According to HSE06 on r2SCAN geometries, an In atom (bonded to 5 O; to 4 O without the defect; 3.75 Å from the defect) at an O vacancy holding one H (charge -1; as H on metal; the missing O was bonded to 1 In, 1 Ga and 1 Zn; nearest metals Zn at 1.6 Å, Ga at 2.1 Å, In at 2.7 Å, In at 3.6 Å and In at 3.7 Å) in InGaZnO4 in a low-density amorphous state at 5.24 g/cm³ (remark: such values missed their lab check, which had only other elements; a learned potential made the glass; metals trap two of the electrons, and in HSE06 such forms are almost never as stable as charge +1; includes a lasting rearrangement of the glass) has a ¹¹⁵In NMR quadrupolar coupling parameter C_Q of -167 MHz.